Calculated properties

Compound	System	Functional	Remark	Result
gas-phase dissociative ionization e⁻ + AlMe2(dmp) → AlMe2 + dmp⁺ (rearranged) + 2 e⁻	dmp: 3-dimethylaminopropyl	ωB97M-V//ωB97X-D3(BJ)	not checked against measurements	0 K thermochemical limit for the reaction 9.42 eV
B20 ruthenium monosilicide	H interstitial defect (H_i)	HSE06	-	shortest H–Ru separation, defect charge +1 1.80 Å; shortest H–Ru separation, defect charge 0 1.80 Å
amorphous InGaZnO4 (cooled at 270 K/ps)	96 O atoms, defect-free, quenched sample 5	r2SCAN	such values missed their lab check; a learned potential made the glass	mean abs(C_Q) of O-17 over all sites 3.56 MHz; ¹⁷O QCC C_Q (mean magnitude over the 51 oxygen atoms coordinated to 3 metal centers) 4.66 MHz; ¹⁷O QCC C_Q (mean magnitude over the 44 oxygen atoms coordinated to 4 metal centers) 2.28 MHz
clean (111) surface of copper in comparison with amorphous SiO2 bearing 4.1 OH per square nanometer	initial uptake of Mo(CO)6 with no inhibitor, precursor at 10 Pa	transition-state theory on optB88-vdW//r2SCAN+rVV10 (no better than guessing on published processes)	r2SCAN+rVV10 missed its lab check on sticking probabilities; first steps on ideal surfaces, not a film's selectivity; one patch of a glass that a learned potential made; the limits are for a further step that takes 1 s or no time; the slab has a lower form; this approach missed its lab check on selectivity; uptake on Cu(111) may be too high	lower limit of log_10[R_uptake(Cu(111))/R_uptake(SiO2)] at 150 °C 3.1; lower limit of log_10[R_uptake(Cu(111))/R_uptake(SiO2)] at 250 °C 0.1; lower limit of log_10[R_uptake(Cu(111))/R_uptake(SiO2)] at 350 °C -2.0; log10(uptake rate on Cu(111) / uptake rate on SiO2) at 150 °C, upper limit 7.1; log10(uptake rate on Cu(111) / uptake rate on SiO2) at 250 °C, upper limit 6.6; log10(uptake rate on Cu(111) / uptake rate on SiO2) at 350 °C, upper limit 6.2
amorphous Ga-Zn oxide (Ga:Zn = 5:1)	O atom (of a hydroxyl; neighbours Ga at 1.89 Å (which has 5 O), Ga at 1.90 Å (5 O); H at 1.004 Å; 1.0 Å from the defect) at interstitial H (charge +1; as a hydroxyl; nearest metals Zn at 2.4 Å, Ga at 2.6 Å, Ga at 2.6 Å, Zn at 2.8 Å and Zn at 2.8 Å)	r2SCAN ΔSCF	a learned potential made the glass; without the cell's charged background, about 0.2 eV higher per unit of positive charge	O 1s chemical shift in binding energy, referenced to the average of all O sites in the defect-free film 0.77 eV
Si(100) (2×1) reconstructed surface with every dimer atom capped by one H	AsH3 adsorbed, 1.18 nm² cell	r2SCAN+rVV10	not checked against measurements	adsorption energy of the intact molecule, negative when bound -0.20 eV
amorphous Si3N4 film surface with NH2 and NH site densities of 4.3 and 4.3 nm⁻², respectively	bis(ethylcyclopentadienyl)ruthenium adsorbed on a full inhibitor layer of acetylacetone (enol) (bound by Hacac + NH2* → C5H7O2* + NH3; 3.4 per nm²), less one molecule per cell,, 1.16 nm² cell, gas at 10 Pa	transition-state theory on optB88-vdW//r2SCAN+rVV10	not checked against measurements; one patch of a glass that a learned potential made; the slab has a lower form; with estimated vibrations	log10 θ_mol,eq (fractional, non-reactive) at 250 °C -4.7
hydroxylated α-cristobalite SiO2(101) (4.9 OH/nm², single silanols)	etch step (*O)3Si(OCH3) + HF(g) → (*O)3SiF + CH3OH(g) (HF replacing OCH3), 1.63 nm² cell	r2SCAN+rVV10	-	E_HOMO − E_vac of the slab before reaction -7.68 eV; lowest unoccupied level of the slab relative to the vacuum level before reaction -1.42 eV; difference in outward supercell dipole between the transition state and the starting surface (TS minus surface) 0.20 e Å
a-InGaZnO (In:Ga:Zn = 1:2:1)	In atom (bonded to 6 O; 3.85 Å from the defect) at an O vacancy (charge 0; the missing O was bonded to 1 In, 2 Ga and 1 Zn; nearest metals In at 1.4 Å, Ga at 1.8 Å, Zn at 2.5 Å, Ga at 2.5 Å and Ga at 3.5 Å)	r2SCAN	not checked against measurements; a learned potential made the glass; with the core hole its sign may differ	ΔEB(In 1s, initial state) with respect to the pristine-film In average -0.47 eV; defect-induced initial-state shift in the In 1s binding energy of the same atom 0.15 eV
GaN (space group P6_3mc) doped with 6.1×10²⁰ cm⁻³ of Se replacing 1.39% of the N atoms	periodic array of neutral dopants, at the undoped r2SCAN lattice, no spin-orbit coupling	TASK on r2SCAN geometries	not checked against measurements	impurity potential seen by electrons 0.65 eV from EC at a crystal momentum transfer of 0.40 Å⁻¹ (rms matrix element × V_cell) 94 eV Å³
an adlayer of TiCp on Al-terminated γ-TiAl(110)	1.37 nm² cell	optB88-vdW//rev-vdW-DF2	not checked against measurements; at best metastable in rev-vdW-DF2	average formation energy per adsorbate with respect to solid Ti, CH4 gas and H2 gas, 5.1 adsorbates/nm² 4.79 eV
gas-phase dissociative attachment (e + WO2(OH) → OH + WO2⁻)	-	B2GP-PLYP-D3(BJ)//ωB97X-D3(BJ)	not checked against measurements; spin-contaminated	0 K thermochemical limit for the reaction 3.37 eV
two-step thermal ALD of Rh on Rh(111), with a (cyclopentadienyl)dicarbonylrhodium dose followed by a H2O dose	doses: 10 Pa for 2 s then 100 Pa for 10 s, with 5 s purges	a mean-field microkinetic model on r2SCAN+rVV10//rev-vdW-DF2 (worse than guessing on published processes)	this model missed its lab check; the model has no sink for the precursor's carbon, so any that stays limits growth; the slab's lower magnetic state isn't used; self-limited growth; the cycles swing, perhaps falsely, and their mean is taken	net Rh atom uptake per ALD cycle at 400 °C 0.74 atoms/nm²
gas-phase reaction HCN → CN + H	-	CCSD(T)//PBE0-D3(BJ)	a large T1 diagnostic	ΔrH(298 K) 526.6 kJ mol⁻¹
Ruddlesden-Popper Sr2TiO4 supercell (4 f.u.) in which Ca replaces 1 of the Sr atoms	stress-free, space group Cm	r2SCAN+rVV10	not checked against measurements	O contribution to the valence band maximum 0.97; CBM Ti fraction 0.95
pristine W(110)	reaction MoCp2H2 → MoH(C5H5)2* + H* (MoCp2H2 = bis(cyclopentadienyl)dihydridomolybdenum), 1.13 nm² cell	rev-vdW-DF2//r2SCAN+rVV10	r2SCAN+rVV10 missed its lab check on barriers	apparent barrier (transition state vs. separated reactants) -4.47 eV